Calculated properties

formula; case; method; remark; permeation barrier (highest point on the lowest-barrier path through the glass, relative to the free gas) [eV]; migration barrier from the lowest-energy site to the highest saddle point on the most favorable path through the glass [eV]
a-SiO₂ (1 OH per 6 Si, Si₃₆O₇₅H₆ supercell); one Xe atom, at one cell's bottleneck, in a ring of 10 Si and 10 O atoms, centred 2.01 Å from the nearest atom of the undisturbed glass, closest contact Xe to O 2.88 Å; r2SCAN on r2SCAN+rVV10 geometries; "not checked against measurements; the glass is a bond-switching model"; 2.22; 2.31